DFT results

Calculations on Hf substituting for Nb in NbW7 (P4/mmm) (1 in 4) with r2SCAN+rVV10 yield a substitution energy of 0.27 eV.
With DFT-HSE06, we obtain for a (10-10) film of InSc$_2$N (thickness ≈ 14 Å, indices referred to the ordered cell, Ga substituted for the outermost In) a work function of 3.27 eV.
With DFT-r2SCAN, we obtain for MgY2Zn3Cd (Cm) a mean distance from Zn to its 5 nearest neighbours of 2.750 Å and a mean distance from Cd to its 5 nearest neighbours of 2.736 Å.
Calculations on a (100) film of AlGaMn$_4$ (~8 Å thick ({110} of the parent tetragonal lattice), outermost Al replaced by Si) with DFT-r2SCAN yield a density of states within about 0.2 eV of the Fermi level of 0.790 states/eV per atom, a spin polarisation near the Fermi level of -23.84 % and a largest spin moment on one atom of 3.377 μB.
With DFT-PBEsol, we obtain for AlGa$_2$Ag$_3$Se$_6$ (I$\bar{4}$, #82) a hole mass (harmonic mean over directions) of 0.178 m_e.
With optB88-vdW, we obtain for a neutral Al vacancy (8-fold site) in RuCu2Al3 (P4/mmm) (24-atom cell) (remark: doubtful) a density of states within about 0.4 eV of the Fermi level of 0.278 states/eV per atom.
Calculations on a sheet of AlCuTe$_2$ (Pm, #6) (3 layers thick) with TASK yield an ionization energy of 4.55 eV.
With MS-B86bl, we obtain for Sn at the Ge position ($\mathrm{Sn_{Ge}}$) in Pd$_4$LaGe$_2$ (P4$_2$/mnm, #136) (1/8 substitution) (remark: doubtful: it includes the strain energy of another functional's geometry) a substitution energy of 0.40 eV.
With r2SCAN+SOC, we obtain for Sn$_4$Ag (P4/nbm, #125) (remark: doubtful) a density of states within about 0.2 eV of the Fermi level of 0.403 states/eV per atom.
Calculations on Co at the Si position ($\mathrm{Co_{Si}}$) in ilmenite-type ZnSiO$_3$ (1/14 substitution) with LDA+U (remark: doubtful: the result may owe much to the strain of another method's geometry) yield a net spin moment of the cell of 5 μB and a largest spin moment on one atom of 3.303 μB.
With HSE12, we obtain for a sheet of Ga$_2$TeSe (C2/m, #12) (layer number N = 1) an electron affinity of 3.57 eV.
With DFT-PBEsol, we obtain for S at the Sb position ($\mathrm{S_{Sb}}$) in Ba$_2$HgSbBi (Cmc2$_1$, #36) (1/6 substitution) (remark: doubtful) a substitution energy of -1.43 eV.
Calculations on Ni$_9$V$_2$Ge (P4/mmm, #123) with DFT-PBEsol yield a density of states within about 0.4 eV of the Fermi level of 1.079 states/eV per atom, a spin polarisation near the Fermi level of 10.44 % and a largest spin moment on one atom of 0.221 μB.
With PET-OMAD-S (machine-learned potential), we obtain for ordered Al₂In₀.₅Ga₀.₅NAs₂ (No. 8) a shear modulus (Hill average) of 34.84 GPa, a Young's modulus (Hill average) of 91.03 GPa, a highest zone-centre vibration of the computed cell of 603.7 cm⁻¹, a Poisson's ratio (Hill average) of 0.306, a Vickers hardness (empirical estimate) of 5.261 GPa and a longitudinal speed of sound in a polycrystal of 5.259 km/s.
With DFT-r2SCAN, we obtain for Nb at the Hf position ($\mathrm{Nb_{Hf}}$) in CuPd$_2$Hf (Pmmn, #59) (1/8 substitution) a substitution energy of 1.27 eV.
Calculations on a sheet of Mo$_4$TaSe$_{10}$ (P1, #1) (2 layers thick) with rev-vdW-DF2 yield a density of states within about 0.2 eV of the Fermi level of 0.352 states/eV per atom.
With DFT-HSE06, we obtain for the (001) CsI$_2$Br surface (Pnma, #62) (9.7 Å thick) an electron affinity of 3.60 eV.
With DFT-HSE06, we obtain for the (110) CrNb$_4$N$_5$ surface (I4/m, #87) (9.7 Å thick) a work function of 3.28 eV.
Calculations on the (100) AlGa$_2$CuSr surface (I$\bar{4}$m2, #119) (8.4 Å thick) with DFT-HSE06 (remark: doubtful: it includes the strain energy of another functional's geometry) yield a surface energy of 1.04 J/m².
With DFT-HSE06, we obtain for the (001) surface of La2WN4 (Fddd) (13.1 Å film) an ionization energy of 5.57 eV.
Calculations on the (101) Co$_4$Ir$_3$ surface (I4/mmm, #139) (7.9 Å thick) with DFT-PBEsol yield a density of states within about 0.2 eV of the Fermi level of 1.486 states/eV per atom, a spin polarisation near the Fermi level of -19.36 % and a largest spin moment on one atom of 1.811 μB.
Calculations on the (110) CuCo$_2$Nb surface (Fm$\bar{3}$m, #225) (6.1 Å thick) with vdW-DF2 yield a density of states within about 0.2 eV of the Fermi level of 0.909 states/eV per atom.
Calculations on RhBaRbF$_6$ (F$\bar{4}$3m, #216) with SOGGA11 yield a formation energy of -2.46 eV per atom.
Calculations on W$_2$Ta$_3$TiN$_6$ (P3m1, #156) with DFT-r2SCAN yield a formation energy of -1.01 eV per atom.
Calculations on the (10$\bar{1}$0) ZrMgSb$_2$ surface (P$\bar{3}$m1, #164) (10.6 Å thick) with DFT (LDA) yield a density of states within about 0.2 eV of the Fermi level of 0.367 states/eV per atom.
Calculations on a sheet of VSe2 with DFT-HSE06 yield an electron affinity of 5.34 eV.
Calculations on Cd substituting for Pt in fluorite-type PtSn2 (Fm-3m) (1 in 8) with DFT (LDA) (remark: doubtful) yield a substitution energy of 2.18 eV.
Calculations on Co at the Rh position ($\mathrm{Co_{Rh}}$) in Sn$_2$RhIrMg$_4$ (P$\bar{6}$m2, #187) (1/4 substitution) with OFR2 (remark: doubtful: it includes the strain energy of another functional's geometry) yield a substitution energy of 1.35 eV.
With DFT-HSE06, we obtain for the neutral Al vacancy ($\mathrm{V_{Al}}$) (site 1 of 3) in Al$_6$PAs$_5$ (P$\bar{4}$m2, #115) (simulation box of 48 atoms) (remark: doubtful: the cells may differ in a second way, such as a distortion that only some of them made, so their differences needn't come from the stated change) a calculated widest gap near the Fermi level of 1.432 eV.
Calculations on Cu at the Al position ($\mathrm{Cu_{Al}}$) in AlFe (Pm$\bar{3}$m, #221) (1/16 substitution) with EV93 yield a density of states within about 0.4 eV of the Fermi level of 1.107 states/eV per atom, a spin polarisation near the Fermi level of -44.94 % and a largest spin moment on one atom of 1.435 μB.
Calculations on Cu substituting for Ni in Ru2PtNiAl4 (P4/mmm) (1 in 4) with DFT-HSE06 (remark: doubtful: it includes the strain energy of another functional's geometry) yield a substitution energy of 0.76 eV.
Calculations on the neutral P vacancy ($\mathrm{V_{P}}$) (site 3 of 4) in In$_8$P$_4$As$_3$Sb (P3m1, #156) (48-atom supercell, elemental reference states) with DFT (LDA) (remark: doubtful: it includes the strain energy of another functional's geometry) yield a formation energy of 2.54 eV.